Calculated properties

VReSTe3 (P3m1, No. 156) by r2SCAN+D3(BJ) => density of states within about 0.2 eV of the Fermi energy 0.986 states/eV per atom
ZnAl (Cmmm, No. 65) by GGA-PBEsol => density of states within about 0.2 eV of the Fermi energy 0.367 states/eV per atom, mean magnitude of the group velocity on the Fermi surface 13.44 10⁵ m/s
Ti3Ag5 (P4/mmm, No. 123) by r2SCAN+rVV10 => density of states within about 0.2 eV of the Fermi energy 0.539 states/eV per atom, spin polarisation of the electronic states near the Fermi level 5.86 %, largest local magnetic moment (spin contribution) 0.816 Bohr magnetons
Fe5Rh4Co (P4/m, No. 83) by GGA-PBEsol => density of states within about 0.2 eV of the Fermi energy 0.941 states/eV per atom, spin polarisation of the electronic states near the Fermi level -74.81 %, largest local magnetic moment (spin contribution) 3.185 Bohr magnetons
ZrTi2VC4 (Pmmm, No. 47), -3.6% (001) biaxial strain by r²SCAN => density of states within about 0.2 eV of the Fermi energy 0.280 states/eV per atom
TiW3 (P2/m, No. 10), uniaxial strain ∥ [001]: +1.5% by GGA-PBEsol => density of states within about 0.2 eV of the Fermi energy 0.868 states/eV per atom
Mo2Fe2NiSi4 (P3m1, No. 156) by GGA-PBEsol => density of states within about 0.2 eV of the Fermi energy 0.822 states/eV per atom
Y4AgHg2In (R-3m, No. 166), under +3.38% shear between [0001] and [11-20] by r²SCAN => density of states within about 0.2 eV of the Fermi energy 0.742 states/eV per atom, elastic strain energy 2.561 meV/atom, τ 0.908 GPa
La3Al (Pm-3m), on the lattice of La3Sn by LDA => density of states within about 0.2 eV of the Fermi energy 1.292 states/eV per atom
MoCoSi (P-62m), +1.5% uniaxial strain along [11-20] by WC => density of states within about 0.2 eV of the Fermi energy 1.091 states/eV per atom
CoPtNi3Al3 (Pm, No. 6), under +4.5% shear between [001] and [010] by GGA-PBEsol => density of states within about 0.2 eV of the Fermi energy 0.583 states/eV per atom, elastic strain energy 7.533 meV/atom, τ 4.492 GPa
GeHg2SnO5 (P3m1, No. 156) by PBE+D3 => density of states within about 0.2 eV of the Fermi energy 0.155 states/eV per atom
Zr2InB (P63/mmc, No. 194) by LDA => density of states within about 0.2 eV of the Fermi energy 0.733 states/eV per atom
AuCu3-type YSn3 by PBEsol+SOC => density of states within about 0.2 eV of the Fermi energy 0.567 states/eV per atom
Ca2Pd2Ge (Fdd2, No. 43) by TPSS => density of states within about 0.2 eV of the Fermi energy 0.310 states/eV per atom
Cu3Ag3Sn2 (P4mm, No. 99), -3% (001) biaxial strain by r2SCAN+D3(BJ)-ATM => density of states within about 0.2 eV of the Fermi energy 0.258 states/eV per atom